r2SCAN shifted to the HSE06 gap run on IrLaO₃ (#62) finished: computed absorption onset energy minus bandgap = 0.32 eV, optical absorption edge at 10 μm⁻¹ (direct transitions only) = 2.89 eV, α_direct at λ = 589 nm = 0.00 per μm, photovoltaic efficiency limit of a 0.5 μm film from direct optical transitions = 9.8 %
r2SCAN+rVV10 shifted to the HSE06 gap run on BiZnCa₂As (#11) finished: computed absorption onset energy minus bandgap = 0.17 eV, optical absorption edge at 10 μm⁻¹ (direct transitions only) = 1.78 eV, α_direct at λ = 589 nm = 26 per μm, photovoltaic efficiency limit of a 0.5 μm film from direct optical transitions = 20.7 %
r2SCAN shifted to the HSE06 gap+SOC run on PbSe (#194) finished: computed absorption onset energy minus bandgap = 0.10 eV, optical absorption edge at 10 μm⁻¹ (direct transitions only) = 1.65 eV, photovoltaic efficiency limit of a 0.5 μm film from direct optical transitions = 23.7 %
r2SCAN+rVV10 shifted to the HSE06 gap run on Gd₂GeAt₂ (#164) finished: computed absorption onset energy minus bandgap = 0.41 eV, optical absorption edge at 10 μm⁻¹ (direct transitions only) = 0.94 eV, α_direct at λ = 589 nm = 21 per μm, photovoltaic efficiency limit of a 0.5 μm film from direct optical transitions = 10.7 %
r2SCAN shifted to the HSE06 gap+SOC run on ThH₂I₂ (#166) finished: computed absorption onset energy minus bandgap = 0.12 eV, optical absorption edge at 10 μm⁻¹ (direct transitions only) = 3.40 eV, α_direct at λ = 589 nm = 0.00 per μm, photovoltaic efficiency limit of a 0.5 μm film from direct optical transitions = 8.2 %
r2SCAN+rVV10 shifted to the HSE06 gap run on HfRbSe₃ (#12) finished: computed absorption onset energy minus bandgap = 0.42 eV, optical absorption edge at 10 μm⁻¹ (direct transitions only) = 1.97 eV, α_direct at λ = 589 nm = 6.6 per μm, photovoltaic efficiency limit of a 0.5 μm film from direct optical transitions = 15.5 %
r2SCAN shifted to the HSE06 gap run on NpMgNa₂S₄ (#10) finished: computed absorption onset energy minus bandgap = 0.18 eV, optical absorption edge at 10 μm⁻¹ (direct transitions only) = 3.63 eV, α_direct at λ = 589 nm = 0.00 per μm, photovoltaic efficiency limit of a 0.5 μm film from direct optical transitions = 4.9 %
r2SCAN shifted to the HSE06 gap run on PtGeTe (Pca21) finished: computed absorption onset energy minus bandgap = 0.57 eV, optical absorption edge at 10 μm⁻¹ (direct transitions only) = 1.26 eV, α_direct at λ = 589 nm = 52 per μm, photovoltaic efficiency limit of a 0.5 μm film from direct optical transitions = 4.6 %
r2SCAN+rVV10 shifted to the HSE06 gap run on TlLuS2 (P63/mmc) finished: computed absorption onset energy minus bandgap = 1.47 eV, optical absorption edge at 10 μm⁻¹ (direct transitions only) = 3.66 eV, α_direct at λ = 589 nm = 0.00 per μm, photovoltaic efficiency limit of a 0.5 μm film from direct optical transitions = 1.4 %
r2SCAN+U+rVV10 shifted to the HSE06 gap run on Li2NiCl5 (Cmcm) finished: computed absorption onset energy minus bandgap = 0.09 eV, optical absorption edge at 10 μm⁻¹ (direct transitions only) = 1.41 eV, α_direct at λ = 589 nm = 23 per μm, photovoltaic efficiency limit of a 0.5 μm film from direct optical transitions = 29.8 %
r2SCAN+rVV10 shifted to the HSE06 gap run on TcKCsI₆ (#149) finished: computed absorption onset energy minus bandgap = 0.05 eV, optical absorption edge at 10 μm⁻¹ (direct transitions only) = 2.38 eV, α_direct at λ = 589 nm = 0.00 per μm, photovoltaic efficiency limit of a 0.5 μm film from direct optical transitions = 17.0 %
r2SCAN shifted to the HSE06 gap run on Ca3La2N4 (C2/m) finished: computed absorption onset energy minus bandgap = 0.15 eV, optical absorption edge at 10 μm⁻¹ (direct transitions only) = 2.04 eV, α_direct at λ = 589 nm = 13 per μm, photovoltaic efficiency limit of a 0.5 μm film from direct optical transitions = 7.9 %
r2SCAN shifted to the HSE06 gap run on Li3PdIn2O6 (C2/m) finished: computed absorption onset energy minus bandgap = 0.16 eV, optical absorption edge at 10 μm⁻¹ (direct transitions only) = 2.61 eV, α_direct at λ = 589 nm = 1.7 per μm, photovoltaic efficiency limit of a 0.5 μm film from direct optical transitions = 11.3 %
r2SCAN+U shifted to the HSE06 gap run on SrLaMnWO6 (I-4) finished: computed absorption onset energy minus bandgap = 0.67 eV, optical absorption edge at 10 μm⁻¹ (direct transitions only) = 3.87 eV, α_direct at λ = 589 nm = 1.2 per μm, photovoltaic efficiency limit of a 0.5 μm film from direct optical transitions = 17.1 %
r2SCAN shifted to the HSE06 gap run on UCa₂N₃ (#71) finished: computed absorption onset energy minus bandgap = 0.18 eV, optical absorption edge at 10 μm⁻¹ (direct transitions only) = 4.16 eV, α_direct at λ = 589 nm = 0.00 per μm, photovoltaic efficiency limit of a 0.5 μm film from direct optical transitions = 10.0 %
r2SCAN shifted to the HSE06 gap run on PaAcSr₂N₄ (#10) finished: computed absorption onset energy minus bandgap = 0.45 eV, optical absorption edge at 10 μm⁻¹ (direct transitions only) = 2.63 eV, α_direct at λ = 589 nm = 2.4 per μm, photovoltaic efficiency limit of a 0.5 μm film from direct optical transitions = 19.9 %
r2SCAN+rVV10 shifted to the HSE06 gap run on K4Y3NpS8 (R-3m) finished: computed absorption onset energy minus bandgap = 0.04 eV, optical absorption edge at 10 μm⁻¹ (direct transitions only) = 3.24 eV, α_direct at λ = 589 nm = 3.1 per μm, photovoltaic efficiency limit of a 0.5 μm film from direct optical transitions = 23.6 %
r2SCAN shifted to the HSE06 gap run on Mg₂SbH (#11) finished: computed absorption onset energy minus bandgap = 0.42 eV, optical absorption edge at 10 μm⁻¹ (direct transitions only) = 3.10 eV, α_direct at λ = 589 nm = 0.00 per μm, photovoltaic efficiency limit of a 0.5 μm film from direct optical transitions = 8.7 %
r2SCAN shifted to the HSE06 gap run on Bi₁₄O₃₄S₅ (#5) finished: computed absorption onset energy minus bandgap = 0.14 eV, optical absorption edge at 10 μm⁻¹ (direct transitions only) = 2.88 eV, α_direct at λ = 589 nm = 0.00 per μm, photovoltaic efficiency limit of a 0.5 μm film from direct optical transitions = 15.9 %
r2SCAN+rVV10 shifted to the HSE06 gap run on Tl3PrSm2Se6 (C2/m) (remark: 4f levels left out) finished: computed absorption onset energy minus bandgap = 0.97 eV, optical absorption edge at 10 μm⁻¹ (direct transitions only) = 3.39 eV, α_direct at λ = 589 nm = 0.00 per μm, photovoltaic efficiency limit of a 0.5 μm film from direct optical transitions = 5.8 %
r2SCAN+U shifted to the HSE06 gap run on CaMo2O4 (Cm) finished: computed absorption onset energy minus bandgap = 0.32 eV, optical absorption edge at 10 μm⁻¹ (direct transitions only) = 3.75 eV, α_direct at λ = 589 nm = 0.00 per μm, photovoltaic efficiency limit of a 0.5 μm film from direct optical transitions = 5.5 %
r2SCAN+rVV10 shifted to the HSE06 gap run on ScHo₂Tl₃Se₆ (#12) (remark: 4f levels left out) finished: computed absorption onset energy minus bandgap = 1.11 eV, optical absorption edge at 10 μm⁻¹ (direct transitions only) = 3.18 eV, α_direct at λ = 589 nm = 0.067 per μm, photovoltaic efficiency limit of a 0.5 μm film from direct optical transitions = 7.5 %
r2SCAN+rVV10 shifted to the HSE06 gap run on LiSr2PaS5 (Cmc21) finished: computed absorption onset energy minus bandgap = 0.07 eV, optical absorption edge at 10 μm⁻¹ (direct transitions only) = 3.12 eV, α_direct at λ = 589 nm = 0.00 per μm, photovoltaic efficiency limit of a 0.5 μm film from direct optical transitions = 12.4 %
r2SCAN+rVV10 shifted to the HSE06 gap run on UOBr₃ (#136) finished: computed absorption onset energy minus bandgap = 0.56 eV, optical absorption edge at 10 μm⁻¹ (direct transitions only) = 3.44 eV, α_direct at λ = 589 nm = 0.00 per μm, photovoltaic efficiency limit of a 0.5 μm film from direct optical transitions = 3.7 %